Computed values

DFT-r2SCAN predicts that Li3LuP2 (lithium lutetium phosphide) (space group P-3m1) has a modulus of rigidity (G) of 58 GPa and a Young's modulus E of 135 GPa.